DFT results

RhSeI in P63mc by vdW-DF3-opt2 -> net magnetic moment μ 0.0 μB/atom
hafnium(IV) selenite in Pa-3 by r²SCAN -> calculated E<sub>g</sub> (direct) 5.00 eV
Au1 Dy1 Pd1 Si2 in I-4m2 by r²SCAN (remark: 4f moments left out) -> net magnetic moment μ 0.0 μB/atom
Na2WS4 in I-42m by r2SCAN+rVV10 -> average volume per atom 25 Å3/atom
Gd2 I2 Pb1 in P-3m1 by r2SCAN+rVV10 -> calculated E<sub>gap</sub> 0.2 eV
ScAg4 in I4/m, (110) surface by r2SCAN+rVV10 -> surface energy per unit area 1.6 J/m2
KCu3Se2 in R3m by r²SCAN -> net magnetic moment μ 0.0 μB/atom
tetragonal BiOBr in P4/nmm by G₀W₀@r2SCAN, before the exciton -> calculated fundamental gap from G0W0 without electron–hole interaction 3.54 eV